Simulation summary

lithium cadmium zirconium selenide (Li$_2$CdZrSe$_4$) (space group P2/m, #10) / HSE06 / calculated energy band gap: 1.12 eV
Cs$_2$UAs$_2$S$_6$ (space group C2/m, #12) / r2SCAN+rVV10 / calculated energy band gap: 0.97 eV
Sr3CeTh2N6 (space group C2/m) / HSE06 / calculated energy band gap: 1.96 eV
rubidium thallium beryllium fluoride (RbTlBe$_2$F$_8$) (space group C2/m, #12) / r2SCAN / calculated energy band gap: 3.83 eV
rubidium cadmium chloride (RbCd$_2$Cl$_5$) (space group Cmcm, #63) / HSE06 / calculated energy band gap: 4.21 eV
potassium manganese copper arsenide (KMnCuAs$_2$) (space group I$\bar{4}$m2, #119) / HSE06 / calculated energy band gap: 0.00 eV
potassium telluride (K$_2$Te$_3$) (space group Pnma, #62) / r2SCAN+rVV10 / calculated energy band gap: 0.82 eV
Sr2(SeO4)F2 (space group C2/c) / HSE06 / calculated energy band gap: 6.16 eV